{"formula": "Fe3Ni", "sg": "#123", "xc": "r2SCAN meta-GGA", "density [g/cm³]": 8.10, "energy above competing phases [meV/atom]": 27, "cohesive energy [eV/atom]": 4.70, "states at Fermi level [per eV per atom]": 0.78}
{"formula": "LaY12Zr2MoO24", "sg": "R-3", "xc": "r2SCAN meta-GGA", "volume [Å³ per atom]": 14.7}
{"formula": "AlZr2SiTe2", "sg": "P-4m2", "case": "(001) surface", "xc": "r2SCAN meta-GGA", "work function [eV]": 4.90}
{"formula": "Ca17CuMo5ReO36", "sg": "#1", "xc": "r2SCAN meta-GGA", "net moment [μB per atom]": 0.00}
{"formula": "Al4BiSb3", "sg": "#121", "xc": "HSE06 hybrid DFT", "calculated least direct gap [eV]": 1.65, "calculated band gap with spin-orbit coupling [eV]": 1.19}
{"formula": "TiGeO4", "sg": "I41md", "xc": "HSE06 hybrid DFT", "net moment [μB per atom]": 0.00}
{"formula": "BaFe4B4", "sg": "#86", "xc": "DFT (PBEsol)", "largest atomic moment [μB]": 0.79, "magnetisation [T]": 0.00, "size of the spin polarisation at Fermi level [%]": 0.00, "lead of parallel spins over the best other order [meV per magnetic atom]": -6}
{"formula": "YScRu2", "sg": "#225", "xc": "r2SCAN meta-GGA", "shear modulus [GPa]": 53, "Young's modulus [GPa]": 141}
{"formula": "GdGe39AsSe32S7", "sg": "#1", "xc": "r2SCAN meta-GGA", "remark": "the magnetic order is undecided", "largest atomic moment [μB]": 7.00, "magnetisation [T]": 0.04, "lead of parallel spins over the best other order [meV per magnetic atom]": 0.0}
{"formula": "YbSn2P2", "sg": "#166", "xc": "r²SCAN+rVV10", "net moment [μB per atom]": 0.00}
{"formula": "Re3Pt4", "sg": "#176", "xc": "r2SCAN meta-GGA", "density [g/cm³]": 21.27, "energy above competing phases [meV/atom]": -25, "cohesive energy [eV/atom]": 6.69, "states at Fermi level [per eV per atom]": 0.47}
{"formula": "MoCoNi2", "sg": "#59", "xc": "r2SCAN meta-GGA", "shear modulus [GPa]": 99, "Young's modulus [GPa]": 260}
{"formula": "Mo7TeO24", "sg": "P1", "xc": "r2SCAN meta-GGA", "energy of formation [eV per atom]": -1.91}
{"formula": "Cu2Al2Te3S", "sg": "#5", "xc": "r²SCAN+rVV10", "net moment [μB per atom]": 0.00}
{"formula": "MgGa2SiP4", "sg": "#121", "xc": "r2SCAN meta-GGA", "density [g/cm³]": 3.18, "energy above competing phases [meV/atom]": 18, "cohesive energy [eV/atom]": 3.71}
{"formula": "Sr2AuO3", "sg": "#12", "xc": "r2SCAN meta-GGA", "density [g/cm³]": 7.17, "energy above competing phases [meV/atom]": 65, "cohesive energy [eV/atom]": 4.69}
{"formula": "CaSi4O9", "sg": "P321", "xc": "r2SCAN meta-GGA", "density [g/cm³]": 3.24, "energy above competing phases [meV/atom]": 95, "cohesive energy [eV/atom]": 6.33}
{"formula": "Mg5Ag4Ga2", "sg": "Pbam", "xc": "r2SCAN meta-GGA", "shear modulus [GPa]": 29, "Young's modulus [GPa]": 77}
{"formula": "IrIn8Ga24P31", "sg": "#160", "xc": "r²SCANh", "net moment [μB per atom]": 0.00}
{"formula": "Ti2CoAl3 (02-21)", "sg": "#166", "xc": "r2SCAN meta-GGA", "work function [eV]": 4.26}
{"formula": "Li5InO4", "sg": "#61", "xc": "HSE06 hybrid DFT", "energy above competing phases [meV/atom]": 26}
{"formula": "LiTi2Ta6Nb10C15S6", "sg": "#157", "xc": "r2SCAN meta-GGA", "shear modulus [GPa]": 86, "Young's modulus [GPa]": 210}
{"formula": "Ga2Ti4N3 (0001)", "sg": "#166", "case": "sites: 2", "xc": "the study of adsorption in the RPA (on RPBE's orbitals and structures)", "energy of CO on one atom less that at its best other site, in the RPA [eV]": -0.01}
{"formula": "LiCuSiS3", "sg": "#9", "xc": "HSE06 hybrid DFT", "calculated band gap [eV]": 3.07}
{"formula": "HfZrFe4Si2", "sg": "#123", "xc": "DFT (PBEsol)", "bulk modulus [GPa]": 226}
{"formula": "TiWN3 (010)", "sg": "#63", "xc": "DFT (PBEsol)", "surface energy [J/m²]": 1.21}
{"formula": "HfZrCu2Sn8Sb4", "sg": "#139", "xc": "r2SCAN meta-GGA", "density [g/cm³]": 7.71, "cohesive energy [eV/atom]": 3.50, "states at Fermi level [per eV per atom]": 0.497}
{"formula": "Y3RhSn2", "sg": "#62", "xc": "r2SCAN meta-GGA", "remark": "the magnetic order is undecided", "net moment [μB per atom]": 0.05}
{"formula": "NaWS3", "sg": "P-1", "xc": "G0W0 from r²SCAN (with r²SCAN's spin-orbit coupling added)", "calculated least direct gap by G0W0 with spin-orbit coupling [eV]": 2.57, "calculated excess of the least direct gap over the band gap by G0W0 with spin-orbit coupling [eV]": 0.10}
{"formula": "Y7TiGeW7O32", "sg": "#1", "xc": "r²SCAN+U", "bulk modulus [GPa]": 144}
{"formula": "Ge2SiN4 (11-20)", "sg": "#148", "xc": "r2SCAN meta-GGA", "surface energy [J/m²]": 2.28}
{"formula": "Cu5SbSiS7", "sg": "P1", "xc": "HSE06 hybrid DFT", "calculated least direct gap [eV]": 0.57, "calculated band gap with spin-orbit coupling [eV]": 0.57}